Simulation summary

Compound & Symmetry & Method & Remark & Result \\
\hline
AlLaCaO$_4$ & I4mm, no. 107 & r2SCAN meta-GGA & - & incompressibility 169 GPa \\
Al$_2$Tm$_3$ & P4$_2$/mnm, no. 136 & r2SCAN meta-GGA & 4f moments left out & net magnetization 0.00 Bohr magnetons per atom \\